With RS-DDH, we obtain for Ba4CaTe5 in I4/mmm (on the lattice of Sr4CaTe5) a calculated E_gap of 2.12 eV.
Calculations on the sodium strontium lead bromide Na2SrPbBr6 in R3 with r²SCAN+rVV10+SOC (remark: doubtful) yield a CBM effective mass of 3.31 m0.
Calculations on intermetallic Hf2VMo2 in R-3m with hybrid DFT (HSE06) yield a DOS near EF (about ±0.2 eV) of 0.725 states/eV per atom, a shear modulus (VRH average) of 44.46 GPa, a polycrystalline Young's modulus (Hill) of 122.1 GPa, an elastic modulus C11 of 229.3 GPa, an elastic modulus C12 of 137.1 GPa and an elastic modulus C13 of 113.7 GPa.
Calculations on intermetallic VFe2Cu in I-4m2 with DFT (PBEsol) (remark: doubtful) yield a bulk modulus B of 201 GPa.